| Compound | Symmetry | Case | Method | Remark | γ_surf [J m⁻²] |
|---|---|---|---|---|---|
| B2 PdAl | - | (1 1 0) face, slab thickness = 10.9 Å | r2SCAN meta-GGA | doubtful: it includes the strain energy of another functional's geometry | 1.33 |
| monoclinic HfO2 | P2_1/c | (0 1 0) face, slab thickness = 10.3 Å | RPBE | doubtful: it includes the strain energy of another functional's geometry | 2.39 |
| monoclinic Cd2HgS2Se | Cm | (0 1 0) face, slab thickness = 4.1 Å | DFT-LDA | - | 0.37 |
| rhombohedral TaNbC2 | R-3m | (10-10) face, slab thickness = 3.7 Å | DFT (PBE) | - | 2.74 |
| beta-NiH | - | (1 1 0) face, slab thickness = 21.1 Å | revPBE | - | 1.60 |
| orthorhombic Cs2Te | Pnma | (0 0 1) face, slab thickness = 11.4 Å | DFT (PBEsol) | - | 0.17 |
| cubic NaBiSe2 | Fd-3m | (0 0 1) face, slab thickness = 9.1 Å | DFT-LDA | doubtful: it includes the strain energy of another functional's geometry | 0.40 |
| rhombohedral TiNiSi4 | R-3m | (11-20) face, slab thickness = 3.6 Å | MACE-MPA-0 (machine-learned potential) | - | 1.44 |
| cubic HfFeSe | F-43m | (1 1 0) face, slab thickness = 10.1 Å | PET-OMAD-S (machine-learned potential) | - | 1.33 |
| CoRu | Cmcm | (001) surface, 11.7 Å film | MACE-MPA-0 (machine-learned potential) | - | 2.56 |
| hexagonal Mn3Sn | P6_3/mmc | (0001) face, slab thickness = 4.2 Å | DFT (PBEsol) | - | 1.80 |
| rhombohedral WSiC2 | R3m | (11-20) face, slab thickness = 6.2 Å | DFT (PBEsol) | doubtful: it includes the strain energy of another functional's geometry | 2.21 |